DFT results

non-crystalline In–Ga–Zn oxide with [In]:[Ga]:[Zn] = 4:2:3, In atom (bonded to 6 O; 2.66 Å from the defect) at interstitial H (charge +1; as a hydroxyl; nearest metals Ga at 2.4 Å, In at 2.7 Å, Ga at 2.8 Å, In at 2.8 Å and In at 2.8 Å) by DFT-r2SCAN (remark: not checked against measurements; a learned potential made the glass; without the cell's charged background, about 0.2 eV higher per unit of positive charge; with the core hole its sign may differ) => In 1s binding energy shift without final-state effects, relative to the In average in the defect-free film -0.17 eV, initial-state contribution to the In 1s binding energy shift, referenced to the same atom with no defect present 0.11 eV
amorphous In-Zn-O with In:Zn = 1:1, In atom (neighbours O at 2.15, 2.16, 2.19, 2.20, 2.24 and 2.54 Å; nearest metal Zn at 3.18 Å; 3.71 Å from the defect) at interstitial H (charge +1; as a hydroxyl; nearest metals In at 2.5 Å, In at 2.7 Å, In at 2.7 Å, Zn at 2.8 Å and Zn at 2.9 Å) by DFT-r2SCAN (remark: not checked against measurements; a learned potential made the glass; includes a lasting rearrangement of the glass; without the cell's charged background, about 0.2 eV higher per unit of positive charge; with the core hole its sign may differ) => In 1s binding energy shift without final-state effects, relative to the In average in the defect-free film -0.03 eV, initial-state contribution to the In 1s binding energy shift, referenced to the same atom with no defect present 0.30 eV
low-density amorphous InGaZnO$_{4}$ (5.53 g/cm³), In atom (neighbours O at 2.07, 2.14, 2.17 and 2.30 Å; H at 1.82 Å; nearest metal Ga at 2.96 Å; 1.82 Å from the defect) at an O vacancy holding one H (charge +1; as H on metal; the missing O was bonded to 2 In and 1 Ga; nearest metals In at 2.1 Å, In at 2.2 Å, Ga at 2.9 Å, Zn at 3.8 Å and Zn at 4.1 Å) by DFT-r2SCAN (remark: not checked against measurements; a learned potential made the glass; without the cell's charged background, about 0.2 eV higher per unit of positive charge; with the core hole its sign may differ) => In 1s binding energy shift without final-state effects, relative to the In average in the defect-free film 0.73 eV, initial-state contribution to the In 1s binding energy shift, referenced to the same atom with no defect present 0.39 eV
non-crystalline In–Ga–Zn oxide with [In]:[Ga]:[Zn] = 10:1:1, In atom (bonded to 6 O; 3.97 Å from the defect) at interstitial H (charge -1; as H on metal; nearest metals In at 1.8 Å, In at 2.1 Å, In at 2.9 Å, In at 2.9 Å and In at 3.2 Å) by DFT-r2SCAN (remark: not checked against measurements; a learned potential made the glass; usually not the lowest form at this charge; without the cell's charged background, about 0.2 eV higher per unit of positive charge; with the core hole its sign may differ) => In 1s binding energy shift without final-state effects, relative to the In average in the defect-free film -0.06 eV, initial-state contribution to the In 1s binding energy shift, referenced to the same atom with no defect present 0.09 eV
In$_{2}$O$_{3}$ in the amorphous phase, In atom (neighbours O at 2.11, 2.21, 2.22, 2.23, 2.45 and 2.51 Å; H at 1.92 Å; nearest metal In at 3.33 Å; 1.92 Å from the defect) at an O vacancy holding one H (charge -1; as H on metal; the missing O was bonded to 3 In; nearest metals In at 1.8 Å, In at 1.9 Å, In at 2.2 Å, In at 3.5 Å and In at 3.5 Å) by DFT-r2SCAN (remark: not checked against measurements; a learned potential made the glass; it may ionize in a larger cell; metals trap two of the electrons, and in HSE06 such forms are almost never as stable as charge +1; without the cell's charged background, about 0.2 eV higher per unit of positive charge; with the core hole its sign may differ) => In 1s binding energy shift without final-state effects, relative to the In average in the defect-free film 0.17 eV, initial-state contribution to the In 1s binding energy shift, referenced to the same atom with no defect present 0.58 eV
non-crystalline In–Ga–Zn oxide with [In]:[Ga]:[Zn] = 5:1:3, In atom (bonded to 5 O; 3.94 Å from the defect) at an O vacancy holding one H (charge -1; as H on metal; the missing O was bonded to 3 In and 1 Zn; nearest metals In at 1.7 Å, Zn at 2.1 Å, In at 2.5 Å, In at 2.6 Å and In at 3.4 Å) by DFT-r2SCAN (remark: not checked against measurements; a learned potential made the glass; it may ionize in a larger cell; metals trap two of the electrons, and in HSE06 such forms are almost never as stable as charge +1; without the cell's charged background, about 0.2 eV higher per unit of positive charge; with the core hole its sign may differ) => In 1s binding energy shift without final-state effects, relative to the In average in the defect-free film -0.43 eV, initial-state contribution to the In 1s binding energy shift, referenced to the same atom with no defect present -0.11 eV
non-crystalline In–Ga–Zn oxide with [In]:[Ga]:[Zn] = 3:2:1, In atom (bonded to 6 O; 3.66 Å from the defect) at an O vacancy (charge +2; the missing O was bonded to 2 In and 1 Zn; nearest metals In at 2.3 Å, In at 2.6 Å, Zn at 2.8 Å, Ga at 2.9 Å and Ga at 3.4 Å) by DFT-r2SCAN (remark: not checked against measurements; a learned potential made the glass; without the cell's charged background, about 0.2 eV higher per unit of positive charge; with the core hole its sign may differ) => In 1s binding energy shift without final-state effects, relative to the In average in the defect-free film 0.24 eV, initial-state contribution to the In 1s binding energy shift, referenced to the same atom with no defect present -0.01 eV
amorphous In-Ga-Zn oxide (In:Ga:Zn = 3:1:2), In atom (bonded to 6 O; 3.72 Å from the defect) at an O vacancy holding one H (charge +1; as H on metal; the missing O was bonded to 3 In; nearest metals In at 2.0 Å, In at 2.3 Å, In at 2.5 Å, Zn at 3.6 Å and In at 3.7 Å) by DFT-r2SCAN (remark: not checked against measurements; a learned potential made the glass; without the cell's charged background, about 0.2 eV higher per unit of positive charge; with the core hole its sign may differ) => In 1s binding energy shift without final-state effects, relative to the In average in the defect-free film 0.12 eV, initial-state contribution to the In 1s binding energy shift, referenced to the same atom with no defect present 0.15 eV
amorphous In-Ga-O with In:Ga = 3:1, In atom (bonded to 5 O; 3.58 Å from the defect) at an O vacancy (charge +2; the missing O was bonded to 1 In and 2 Ga; nearest metals Ga at 2.1 Å, In at 2.3 Å, Ga at 2.8 Å, In at 3.4 Å and Ga at 3.4 Å) by DFT-r2SCAN (remark: not checked against measurements; a learned potential made the glass; includes a lasting rearrangement of the glass; without the cell's charged background, about 0.2 eV higher per unit of positive charge; with the core hole its sign may differ) => In 1s binding energy shift without final-state effects, relative to the In average in the defect-free film 0.38 eV, initial-state contribution to the In 1s binding energy shift, referenced to the same atom with no defect present -0.02 eV
amorphous In-Ga-O with In:Ga = 1:1, In atom (bonded to 6 O; to 5 O without the defect; 3.83 Å from the defect) at an O vacancy holding one H (charge -1; as H on metal; the missing O was bonded to 2 In and 1 Ga; nearest metals In at 1.8 Å, In at 2.1 Å, Ga at 2.1 Å, In at 3.7 Å and Ga at 3.7 Å) by DFT-r2SCAN (remark: not checked against measurements; a learned potential made the glass; metals trap two of the electrons, and in HSE06 such forms are almost never as stable as charge +1; without the cell's charged background, about 0.2 eV higher per unit of positive charge; with the core hole its sign may differ) => In 1s binding energy shift without final-state effects, relative to the In average in the defect-free film -0.74 eV, initial-state contribution to the In 1s binding energy shift, referenced to the same atom with no defect present -0.26 eV
non-crystalline In–Ga–Zn oxide with [In]:[Ga]:[Zn] = 5:1:6, In atom (bonded to 4 O; 1.78 Å from the defect) at an O vacancy (charge +2; the missing O was bonded to 4 In; nearest metals In at 1.8 Å, In at 2.2 Å, In at 2.2 Å, In at 2.8 Å and In at 3.6 Å) by DFT-r2SCAN (remark: not checked against measurements; a learned potential made the glass; includes a lasting rearrangement of the glass; without the cell's charged background, about 0.2 eV higher per unit of positive charge; with the core hole its sign may differ) => In 1s binding energy shift without final-state effects, relative to the In average in the defect-free film 0.46 eV, initial-state contribution to the In 1s binding energy shift, referenced to the same atom with no defect present 0.44 eV
non-crystalline In–Ga–Zn oxide with [In]:[Ga]:[Zn] = 1:1:4, In atom (bonded to 5 O; 3.86 Å from the defect) at interstitial H (charge +1; as a hydroxyl; nearest metals Zn at 2.3 Å, Ga at 2.4 Å, Ga at 2.7 Å, Zn at 2.8 Å and Zn at 3.2 Å) by DFT-r2SCAN (remark: not checked against measurements; a learned potential made the glass; includes a lasting rearrangement of the glass; without the cell's charged background, about 0.2 eV higher per unit of positive charge; with the core hole its sign may differ) => In 1s binding energy shift without final-state effects, relative to the In average in the defect-free film 0.16 eV, initial-state contribution to the In 1s binding energy shift, referenced to the same atom with no defect present 0.02 eV